When the BaLa2Se3 (10-10) surface in P-3m1 (11.3 Å film) is calculated with HSE06 hybrid DFT (remark: doubtful: it includes the strain energy of another functional's geometry), the surface energy is 1.05 J/m².
We ran r2SCAN meta-GGA on the ordered CdS0.4Se0.6 (100) surface in C2 (14.2 Å film) and found that its surface energy is 0.73 J/m².
We ran HSE06 hybrid DFT on the (001) surface of InTeS in Cmcm (14.2 Å film) (remark: doubtful: it includes the strain energy of another functional's geometry) and found that its surface energy is 0.17 J/m².
When the NaBC (11-20) surface in P63/mmc (7.0 Å film) is calculated with HISS (remark: doubtful: it includes the strain energy of another functional's geometry), the surface energy is 1.54 J/m².
We ran DFT (PBEsol) on the NaScS2 (11-20) surface in R-3m (5.6 Å film) and found that its surface energy is 0.94 J/m².
When the (100) surface of Cd5S3Te2 in Imm2 (4.3 Å film) is calculated with PET-OMat-S (machine-learned potential), the surface energy is 0.20 J/m².
We ran HSE12s on the Ti2ZnAl3 (100) surface in Cmmm (7.7 Å film) (remark: doubtful: it includes the strain energy of another functional's geometry) and found that its surface energy is 1.99 J/m².
We ran PET-MAD-S 1.6 (machine-learned potential) on the MgSc3Ir2 (110) surface in P4/mmm (8.8 Å film) and found that its surface energy is 1.43 J/m².
We ran DFT (PBEsol) on the Cs3TaO4 (100) surface in I-42m (15.3 Å film) and found that its surface energy is 0.29 J/m².
We ran LAK on the (11-20) surface of Cs3Cl2Br in P-3m1 (9.9 Å film) (remark: doubtful: it includes the strain energy of another functional's geometry) and found that its surface energy is 0.24 J/m².
When the (11-20) surface of TaVB4 in P6/mmm (6.1 Å film) is calculated with HSE06 hybrid DFT (remark: doubtful: it includes the strain energy of another functional's geometry), the surface energy is 2.93 J/m².
When the MgCo3Al2 (110) surface in P4/mmm (4.0 Å film) is calculated with PET-OMat-S (machine-learned potential), the surface energy is 1.68 J/m².
When the In2GeSTe2 (110) surface in I4mm (8.9 Å film) is calculated with DFT-LDA (remark: doubtful: it includes the strain energy of another functional's geometry), the surface energy is 0.34 J/m².
When the WRu5 (10-10) surface in P-62m (8.2 Å film) is calculated with TM (remark: doubtful: it includes the strain energy of another functional's geometry), the surface energy is 3.89 J/m².
When the TaNi2Al3 (110) surface in P4/mmm (6.1 Å film) is calculated with DFT (PBEsol), the surface energy is 2.06 J/m².
When the FeCoNi3 (100) surface in I4mm (4.9 Å film) is calculated with HSE06 hybrid DFT (remark: doubtful: it includes the strain energy of another functional's geometry), the surface energy is 1.87 J/m².